Calculations on TaVGa2 in Amm2 (+0.8% biaxial strain in the (001) plane) with WC yield an electronic density of states near the Fermi level (within about 0.2 eV) of 0.361 states/eV per atom and a mean Fermi speed of 3.382 10⁵ m/s.
With optB88-vdW, we obtain for HfTi2Al4 in I4/mmm an electronic density of states near the Fermi level (within about 0.2 eV) of 0.758 states/eV per atom.